DFT results

[HSE06 hybrid DFT] CoSn₂I₆ in C2/m, at the lattice parameters of CoPb₂I₆: largest on-site spin moment = 2.679 μB